Calculated properties

When BaSr3Zr4O12 (Im-3m) is calculated with SevenNet-0+D3(BJ) (machine-learned potential) (remark: doubtful: the cell and its end members may not have kept one structure), the energy of mixing from BaZrO3 and SrZrO3 in the Pm-3m structure is 0.185 meV/atom.
When cubic Zr₂SrBaO₆ (Fm-3m, no. 225) is calculated with MS2 (remark: doubtful: it includes the strain energy of another functional's geometry), the energy of mixing from BaZrO3 and SrZrO3 in the Pm-3m structure is 3.055 meV/atom.